{"compound": "SiH3 on Si-terminated RhSi(011) in the MnP structure, indexed with b < a < c", "method": "rev-vdW-DF2", "remark": "some starts fell apart, so it may be short-lived", "shortest bond from adsorbate Si to surface Rh [Å]": 2.38, "shortest bond from adsorbate H to surface Rh [Å]": 1.80, "longest Si-H bond length within the adsorbate [Å]": 1.65}
{"compound": "cyclo[SiSiSi] surface species on rhodium (111)", "method": "rev-vdW-DF2", "remark": "an adsorbate's atoms are at most weakly bonded to each other", "shortest bond from adsorbate Si to surface Rh [Å]": 2.32, "longest Si-Si bond length within the adsorbate [Å]": 2.82}